## TiC(001)/P4mm-BaTiO3(001)/TiC(001) capacitor under short-circuit boundary conditions, 17 cation planes thick, ending in TiO2, rock-salt TiC strained to fit the film, abrupt single-domain model, at the interface that the polarization points toward
r²SCAN+rVV10 results
remark: not checked against measurements; the electrode is strained by up to 8.2%
areal density of contacts from the film's Ti to the electrode's Ti: 25.4 per nm²
shortest length of contacts from the film's Ti to the electrode's Ti: 2.92 Å
mean length of contacts from the film's Ti to the electrode's Ti: 2.92 Å

## bare W(110) slab, reaction AlMe3 → AlMe2* + Me* (AlMe3 = trimethylaluminium) at a full inhibitor layer of acetic acid (bound by AcOH → C2H3O2* + ½ H2; 7.4 per nm²), less one molecule per cell,, 1.48 nm² cell, gas at 10 Pa
transition-state theory on rev-vdW-DF2//r²SCAN+rVV10 results
remark: not checked against measurements; from a constrained structure, not a true saddle; the inhibitors move aside, over an unknown barrier; the true top may be higher; with estimated vibrations
log10 of the rate constant of the reaction from the adsorbed state in s⁻¹ (250 °C): -1.4

## Ru(0001) (clean surface), C atom (in CO; bonded to O, and to Ru of the surface; one of 2 alike) of the adsorbed product of the step Co(C5H5)(CO)* → Co(C5H5)* + CO* (earlier: CoCp(CO)2 dissociates at its bond to CO), coverage 0.99 per nm²
r²SCAN+rVV10 results
remark: not fully relaxed in its magnetic state; may be in another magnetic state; the product may have lower forms
bond length C-O: 1.15 Å
bond length C-Ru (to the surface): 1.87 Å
height above the adsorbate-free surface's top heavy atom: 2.0 Å

## an isolated pair of neutral O and Kr atoms, lowest electronic state found, relative to the separate atoms
scalar-relativistic MP2 results
remark: not checked against measurements
interaction energy (0.15 Å apart): 9610.5 eV
interaction energy (0.2 Å apart): 5567.5 eV
interaction energy (0.25 Å apart): 3595.5 eV
interaction energy (0.3 Å apart): 2384.1 eV
interaction energy (0.35 Å apart): 1625.1 eV
interaction energy (0.4 Å apart): 1141.9 eV

## wurtzite gallium nitride, Ga-site K, net spin 1 μB at charge -1 and 0 μB at charge -2
HSE06 + one-dimensional multiphonon theory results
remark: such values missed their lab check badly, and real capture can be far faster
direct multiphonon capture cross-section at 300 K (electron capture at charge -1): 8.5e-21 cm²
direct multiphonon capture cross-section at 150 K (electron capture at charge -1): 6.1e-22 cm²
direct multiphonon capture cross-section at 450 K (electron capture at charge -1): 5.2e-20 cm²
direct multiphonon capture coefficient at 300 K (electron capture at charge -1): 2.2e-13 cm³/s
activation energy of the capture cross-section near 300 K (electron capture at charge -1): 0.11 eV

## amorphous Si3N4 with 4.3 NH2 and 4.3 NH per 100 Å² of surface, reaction [C5H7O2]* + Mo(C6H6)2 → [C5H7O2]Mo(C6H6)* + C6H6 at a full inhibitor layer of acetylacetone (enol) (bound by Hacac + NH2* → C5H7O2* + NH3; 3.4 per nm²), 1.16 nm² cell, gas at 10 Pa
transition-state theory on r²SCAN+rVV10 results
remark: not checked against measurements; its edge-sharing tetrahedra may be unusually reactive; one patch of a glass that a learned potential made; the slab has a lower form; with estimated vibrations
Arrhenius activation energy of desorption of the gaseous product (250 °C): 0.43 eV
log10 of the prefactor of desorption of the gaseous product in s⁻¹ (250 °C): 16.4
log10 of the rate constant of desorption of the gaseous product in s⁻¹ (250 °C): 12.2

## amorphous InZnO_x (In/Zn = 1/3), In atom (neighbours O at 2.09, 2.13, 2.19, 2.20 and 2.28 Å; H at 2.00 Å; nearest metal Zn at 2.82 Å; 2.0 Å from the defect) at interstitial H (charge -1; as H on metal; nearest metals In at 2.0 Å, In at 2.1 Å, Zn at 2.4 Å, Zn at 2.6 Å and Zn at 2.7 Å)
r²SCAN ΔSCF results
remark: not checked against measurements; a learned potential made the glass; usually not the lowest form at this charge; without the cell's charged background, about 0.2 eV higher per unit of positive charge
core-level In 3d binding-energy shift (relative to its element's mean in the defect-free film): -0.37 eV

## the gas-phase reaction Ni(Me-amd)2 → Ni(CH3NCNCH3)(Me-amd) + CH3, Me-amd: N,N'-dimethylacetamidinate
RPBE//PBE0-D3(BJ) results
remark: not checked against measurements
reaction enthalpy at 298 K: 269.7 kJ/mol